Simulation summary

reaction Ru(dmbd)(CO)3* → Ru(dmbd)(CO)2* + CO* on Al-terminated RuAl(100) precovered with 22.3 Ru per nm², 1.61 nm² cell, dmbd: 2,3-dimethylbutadiene / r2SCAN+rVV10//rev-vdW-DF2 (remark: the same calculation in rev-vdW-DF2 missed its lab check on clean surfaces' barriers; may include the slab's own magnetism; the search may have missed a lower arrangement of the layer) / transition-state energy referenced to the vapor-phase reactant: -5.37 eV
dissociation of WOF4* into WOF3* and F* on the Si-terminated (112) surface of tetragonal WSi2 precovered with 14.5 F atoms/nm², periodic surface cell of 1.24 square nanometres / optB88-vdW//rev-vdW-DF2 (remark: the same calculation in rev-vdW-DF2 missed its lab check on clean surfaces' barriers; the layer has a lower arrangement that the search missed; the surface itself rearranges; the layer rearranges into a higher form than its reference, and a lower one may exist; may include a further rebuilding of the surface) / transition-state energy referenced to the vapor-phase reactant: 1.32 eV
CH3CH(CH3)OH* → CH3CH(CH3)O* + H* on Ru(0001) precovered with 1.3 dmpd nm⁻², 1.59 nm² cell, dmpd: 2,4-dimethylpentadienyl / RPBE//rev-vdW-DF2 (remark: any barrier to entering the layer is left out) / transition-state energy referenced to the vapor-phase reactant: 0.89 eV
Ir(hfac)(CO)2* → Ir(hfac)(CO)* + CO* on Ir(111) with 7.4 Si atoms nm⁻² preadsorbed, 1.61 nm² cell, hfac: hexafluoroacetylacetonate / rev-vdW-DF2 (remark: this method missed its lab check on clean surfaces' barriers; the barrier may be too high, as the path starts above the reactants' lowest state) / transition-state energy referenced to the vapor-phase reactant: -1.62 eV
formation of NH2* and H* from NH3* on the Rh(211) slab with Cp preadsorbed at a surface density of 1.7 nm⁻², periodic surface cell of 1.78 square nanometres / rev-vdW-DF2 (remark: this method missed its lab check on clean surfaces' barriers; the search may have missed a lower arrangement of the layer; any barrier to entering the layer is left out) / transition-state energy referenced to the vapor-phase reactant: -0.18 eV
SiH4* dissociation into SiH3* and H* on the Si-terminated (112) surface of tetragonal MoSi2 with 6.5 preadsorbed I atoms per nm², periodic surface cell of 1.24 square nanometres / r2SCAN+rVV10//rev-vdW-DF2 (remark: the same calculation in rev-vdW-DF2 missed its lab check on clean surfaces' barriers; the layer has a lower arrangement that the search missed; the surface itself rearranges) / transition-state energy referenced to the vapor-phase reactant: 0.91 eV
elementary step CH3CH2OH* → CH2CH2OH* + H* on CH2CHCH2-covered Mo(110) with 2.7 preadsorbed CH2CHCH2 per nm², periodic surface cell of 1.12 square nanometres / r2SCAN+rVV10//rev-vdW-DF2 (remark: the same calculation in rev-vdW-DF2 missed its lab check on clean surfaces' barriers; any barrier to entering the layer is left out) / transition-state energy referenced to the vapor-phase reactant: -0.10 eV
bond cleavage in SiCl4* giving SiCl3* + Cl* on Si-terminated C54-TiSi2(111) after preadsorption of 5.9 I atoms nm⁻², periodic surface cell of 1.36 square nanometres / RPBE//rev-vdW-DF2 (remark: the layer has a lower arrangement that the search missed; the barrier may be too high, as the path starts above the reactants' lowest state; the layer rearranges into a higher form than its reference, and a lower one may exist; DFT didn't follow the whole path) / transition-state energy referenced to the vapor-phase reactant: 3.06 eV / ΔETS relative to the clean surface (gas-phase reference for both): 1.93 eV
the reaction MoI4* → MoI3* + I* on Si-terminated Mo3Si(110) precovered with 7.4 CH3 per nm², 1.35 nm² cell / optB88-vdW//rev-vdW-DF2 (remark: the same calculation in rev-vdW-DF2 missed its lab check on clean surfaces' barriers; the layer has a lower arrangement that the search missed; the layer rearranges into a higher form than its reference, and a lower one may exist; any barrier to entering the layer is left out; only an estimate, as no saddle converged) / transition-state energy referenced to the vapor-phase reactant: 0.01 eV
decomposition of Si3H8* to SiH3SiHSiH3* + H* over silicon-terminated NbSi2(10-12) with preadsorbed iodine (5.2 atoms/nm²), periodic surface cell of 1.53 square nanometres / r2SCAN+rVV10//rev-vdW-DF2 (remark: the same calculation in rev-vdW-DF2 missed its lab check on clean surfaces' barriers; the layer rearranges into a higher form than its reference, and a lower one may exist; any barrier to entering the layer is left out) / transition-state energy referenced to the vapor-phase reactant: -0.16 eV
reaction Cu(Me-amd)* → Cu(CH3NC(CH3)NCH2)* + H* on Al-terminated θ-CuAl2(001) precovered with 6.2 C2H5 per nm², 1.46 nm² cell, Me-amd: N,N'-dimethylacetamidinate / RPBE//rev-vdW-DF2 (remark: the layer has a lower arrangement that the search missed; the surface itself rearranges; the layer rearranges into a higher form than its reference, and a lower one may exist) / transition-state energy referenced to the vapor-phase reactant: 1.83 eV / ΔETS relative to the clean surface (gas-phase reference for both): 3.94 eV
reaction Al(CH3)2Cl* → Al(CH3)Cl* + CH3* on Al/Sc-terminated Al3Sc(111) precovered with 2.5 (MeCp) per nm², periodic surface cell of 2.03 square nanometres / optB88-vdW//rev-vdW-DF2 (remark: the same calculation in rev-vdW-DF2 missed its lab check on clean surfaces' barriers; the surface itself rearranges; the layer rearranges into a higher form than its reference, and a lower one may exist; may include a further rebuilding of the surface; any barrier to entering the layer is left out) / transition-state energy referenced to the vapor-phase reactant: -0.39 eV
reaction Ni(dmap)2* → Ni(CH3N(CH3)CH2C(CH3)O)(dmap)* + H* on Al/Ni-terminated NiAl(110) precovered with 2.4 CH3 per nm², 1.64 nm² cell, dmap: 1-dimethylamino-2-propoxide / r2SCAN+rVV10//rev-vdW-DF2 (remark: the same calculation in rev-vdW-DF2 missed its lab check on clean surfaces' barriers; any barrier to entering the layer is left out) / transition-state energy referenced to the vapor-phase reactant: -1.18 eV
SiH3N(CH3)2(ads) → SiH2N(CH3)2(ads) + H(ads) over Cp-precovered (1.9 per nm²) Ni/Si-terminated NiSi(111), periodic surface cell of 1.54 square nanometres / optB88-vdW//rev-vdW-DF2 (remark: the same calculation in rev-vdW-DF2 missed its lab check on clean surfaces' barriers; the saddle has no imaginary mode on a rigid slab; any barrier to entering the layer is left out; the saddle is mainly another motion than the bond's breaking) / transition-state energy referenced to the vapor-phase reactant: -0.76 eV
reaction AlH(CH3)2* → AlH(CH3)* + CH3* on Al-terminated γ-TiAl(110) precovered with 8.8 Cl per nm², periodic surface cell of 1.37 square nanometres / RPBE//rev-vdW-DF2 (remark: the layer has a lower arrangement that the search missed; the surface itself rearranges; counts from the reactant's rearranged layer; the top may be too high, as its layer is in a higher form than the reactant's; the search may have missed a lower arrangement of the layer; may include a further rebuilding of the surface; the layer is metastable) / transition-state energy referenced to the vapor-phase reactant: 0.59 eV
decomposition of Al(CH3)2Cl* to Al(CH3)2* + Cl* over aluminum-terminated Al3Ta(110) with preadsorbed bromine (7.2 atoms/nm²), periodic surface cell of 1.4 square nanometres / optB88-vdW//rev-vdW-DF2 (remark: the same calculation in rev-vdW-DF2 missed its lab check on clean surfaces' barriers; the layer has a lower arrangement that the search missed; the surface itself rearranges; counts from the reactant's rearranged layer; may include a further rebuilding of the surface; any barrier to entering the layer is left out) / transition-state energy referenced to the vapor-phase reactant: -0.08 eV